Simulation summary

hexagonal IrPY [P-6m2] / DFT (r2SCAN) / theoretical density: 9.16 g/cc / signed distance to the hull of all other phases (positive above): 68 meV atom⁻¹ / E_coh per atom: 6.17 eV per atom / N(EF): 0.64 per eV per atom
hexagonal NNaSn [P6_3mc] / DFT (r2SCAN) / static dielectric constant: 12